Calculated properties

Ni3Pd3Sn2 [P21/m], +3% shear strain between [001] and [010] by GGA-PBEsol -> density of states within about 0.4 eV of the Fermi energy 0.688 states/eV per atom, E$_{strain}$ 2.548 meV atom⁻¹, σ$_{shear}$ 1.883 GPa